r2SCAN meta-GGA predicts that KCd2Zn2P3 [R-3m] has a volume per atom of 22.4 Å^3/atom.
r²SCAN+rVV10 predicts that Hg8Zn3RhSe12 [P1] has a volume per atom of 26.6 Å^3/atom.
r2SCAN meta-GGA gives CaLaGa2 [Amm2] a volume per atom of 27.3 Å^3/atom.
r2SCAN meta-GGA predicts that Pd5Ga2Si [Pbam] has a volume per atom of 14.5 Å^3/atom.
r2SCAN meta-GGA gives Ti5NbC3 [C2/m] a volume per atom of 13.3 Å^3/atom.
rev-vdW-DF2 gives BiSb2Te3 [P-3m1] a volume per atom of 33.1 Å^3/atom.
r²SCAN+rVV10 gives Li2MnBr6 [R-3] a volume per atom of 24.4 Å^3/atom.
r²SCAN+rVV10 gives BaPdGe2 [Pmmn] a volume per atom of 23.8 Å^3/atom.
r²SCAN+rVV10 predicts that stannite Ag2CdSnS4 has a volume per atom of 24.2 Å^3/atom.
HSEsol gives LaTiSbO6 [P312] a volume per atom of 13.3 Å^3/atom.
r2SCAN meta-GGA predicts that Li2MnN2 [Ibam] has a volume per atom of 10.0 Å^3/atom.
r2SCAN meta-GGA gives pyrite-type zinc diselenide a volume per atom of 20.9 Å^3/atom.